DFT results

Q: What does r2SCAN give for Ir2Hf3Sc [Pmc21]?
A: The electrons per atom (filled shells, Sc 3d) is 1.8, the band centre from the Fermi level (filled shells, Sc 3d) is -1.94 eV, the electrons per atom (filled shells, Hf 5d) is 3.0, the band centre from the Fermi level (filled shells, Hf 5d) is -2.44 eV, the electrons per atom (filled shells, Ir 5d) is 7.9 and the band centre from the Fermi level (filled shells, Ir 5d) is -3.26 eV.

Q: What does r2SCAN give for TiTlLiO3 [Cmcm]?
A: The electrons per atom (filled shells, Tl 6s) is 1.8, the band centre from the valence band top (filled shells, Tl 6s) is -3.45 eV, the electrons per atom (filled shells, Tl 6p) is 0.6, the band centre from the valence band top (filled shells, Tl 6p) is -3.35 eV, the electrons per atom (filled shells, Ti 3d) is 2.1 and the band centre from the valence band top (filled shells, Ti 3d) is -3.47 eV.